First-principles data

Calculations on monoclinic BiPtTe (P21/m, #11) with hybrid DFT (HSE06) yield a theoretical band gap of 0.00 eV. As measured, BiPtTe (pyrite type) has a band gap of 0 eV (a metal, no gap).
Calculations on monoclinic Ti3GaC (P2/m, #10) with DFT (r2SCAN) yield an atomic volume of 14.4 Å3/atom.
With r2SCAN shifted to the HSE06 gap, we obtain for rhombohedral Tl2U3TiO12 (R-3m, #166) a long-wavelength refractive index of 2.11, a high-frequency relative permittivity of 4.44, a n at 589 nm of 2.18, a long-wavelength refractive-index anisotropy of 0.039, a birefringence value (Δn) at λ = 589 nm of 0.033 and an Abbe number (ν_d) of 20.
With hybrid DFT (HSE06), we obtain for cubic ZrCoRuAl (F-43m, #216) a largest absolute integrated magnetization in any Co atomic sphere of 1.43 Bohr magnetons.
With DFT (r2SCAN), we obtain for tetragonal Pd15AuBi4 (P4/mmm, #123) a reflectance at 450 nm of 64 %, a reflectance at 550 nm of 66 %, a reflectance at 633 nm of 67 % and a reflectance at 650 nm of 67 %.
With DFT (r2SCAN), we obtain for hexagonal MnCoAs (P-62m, #189) a σ_abs/V for a small spherical nanoparticle in water at λ = 400–700 nm of 15 μm²/μm³ and a σ_abs/V for a small spherical nanoparticle in water at λ = 700–1350 nm of 5.5 μm²/μm³.
With DFT (r2SCAN), we obtain for tetragonal YRhPt2 (P4/mmm, #123) an atomic volume of 16.8 Å3/atom.
Calculations on Yb3P2S8 (P-3m1) with r2SCAN+rVV10 yield an interband contribution to ε_2 at 0.5 eV of 7.8, an interband contribution to ε_2 at 0.75 eV of 5.1, an interband contribution to ε_2 at 1 eV of 4.1, an interband contribution to ε_2 at 1.25 eV of 1.0, an interband contribution to ε_2 at 1.5 eV of 0.61 and an interband contribution to ε_2 at 2 eV of 1.7.
With DFT (r2SCAN), we obtain for tetragonal Sc2ZrPdO (P4/mmm, #123) a number of electrons in occupied 3d states per Sc atom of 1.8, an E_F-referenced center of mass of the occupied Sc 3d partial DOS of -1.83 eV, a number of electrons in occupied 4d states per Zr atom of 3.0, an E_F-referenced center of mass of the occupied Zr 4d partial DOS of -1.80 eV, a number of electrons in occupied 4d states per Pd atom of 9.2 and an E_F-referenced center of mass of the occupied Pd 4d partial DOS of -3.14 eV.
Calculations on triclinic C10H11NO2S (P-1, #2) with r2SCAN+rVV10 yield an energy above hull (E_hull) of 202 meV per atom, a cohesive energy of the solid of 4.83 eV per atom and a ρ of 1.48 g/cc.
With r2SCAN+U, we obtain for triclinic MgFe4(PO4)4 (P-1, #2) an energy above hull (E_hull) of 85 meV per atom and a ρ of 3.08 g/cc.
Calculations on tetragonal Pd8Cu (I4/mmm, #139) with DFT (r2SCAN) yield an interband contribution to ε_2 at 0.5 eV of 86, an interband contribution to ε_2 at 0.75 eV of 54, an interband contribution to ε_2 at 1 eV of 44, an interband contribution to ε_2 at 1.25 eV of 35, an interband contribution to ε_2 at 1.5 eV of 29 and an interband contribution to ε_2 at 2 eV of 18.